First-principles data

Q: What does rSCAN give for Pd₂Pt₂SiGe₃ (I4mm, tetragonal)?
A: The density of states N(E) averaged over approximately E_F ± 0.4 eV is 0.210 states/eV per atom.